| Formula | Space group | Method | net spin moment [μ_B/atom] |
|---|---|---|---|
| Na3MgTaO5 | P-1, triclinic | r2SCAN+rVV10 | 0.00 |